- BaCuCr2O8 (barium copper chromium oxide) [P-1, #2]: r²SCAN+U Curie temperature (Tc) 1.7 K, mean-field critical temperature 4.3 K, ΘCW 4.3 K, energy span of the magnon dispersion 4.6 meV, spin wave stiffness D 2.3 meV Å², exchange stiffness 0.01 pJ/m
- Bi4Au3O12 [Im-3]: r2SCAN meta-GGA Bi 6s partial density of states at the Fermi level per eV per Bi atom 0.13, Bi 6p partial density of states at the Fermi level per eV per Bi atom 0.034, Au 5d partial density of states at the Fermi level per eV per Au atom 0.10, O 2p partial density of states at the Fermi level per eV per O atom 0.14
- Sr4Ga2Si5 (strontium gallium silicide) [P2/m, #10]: r2SCAN meta-GGA CIELAB lightness 74, CIELAB a* -5, CIELAB b* (+ yellow, − blue) 1, metric chroma C*ab 5
- intermetallic LaPd3Pt2 [P6/mmm, #191]: r2SCAN meta-GGA ρλ figure of merit along the worst transport axis 17.3 ×10⁻¹⁶ Ω m²
- MgSi (magnesium silicide) [Cmcm, #63]: r2SCAN meta-GGA ε2 at 3 eV excluding the intraband (Drude) term 26, ε2 at 5 eV excluding the intraband (Drude) term 7.1
- Zr4Al2S (zirconium aluminum sulfide) [C2/m, #12]: r2SCAN meta-GGA elastic constant C11 162 GPa, elastic constant C12 120 GPa, elastic constant C13 56.1 GPa, elastic constant C22 152 GPa, elastic constant C23 94.5 GPa, elastic constant C33 226 GPa
- Ca2FeN2 [Pnma]: r2SCAN meta-GGA avg. spin mag. moment per Fe (own + induced) 3.4 μB
- intermetallic CsNaPdBi2 [Cmcm, #63]: r²SCAN+rVV10 calculated lowest direct bandgap 0.64 eV, calculated band gap in the presence of spin-orbit coupling 0.42 eV
- HgCdS2 (mercury cadmium sulfide) [P21/m, #11]: r²SCAN+rVV10 number of electrons in occupied 5d states per Hg atom 9.9, occupied Hg 5d band center relative to the valence band maximum -6.52 eV, number of electrons in occupied 4d states per Cd atom 10, occupied Cd 4d band center relative to the valence band maximum -8.13 eV, number of electrons in occupied 3p states per S atom 5.1, occupied S 3p band center relative to the valence band maximum -2.41 eV
- KVCl3 (potassium vanadium chloride) [P63/mmc, #194]: r²SCAN+U+rVV10 ab-plane hole mass 9.2 m0, c-axis hole effective mass 7.6 m0
- CrNiAs (chromium nickel arsenide) [Pnma, #62]: r2SCAN meta-GGA nearest-neighbour Ni–As distance 2.32 Å, nearest-neighbour Cr–As distance 2.53 Å
- intermetallic ScZr3Mn8 [Cm, #8]: r2SCAN meta-GGA dNN(Mn–Mn) 2.51 Å, nearest-neighbour Sc–Mn distance 2.95 Å, nearest-neighbour Zr–Mn distance 2.95 Å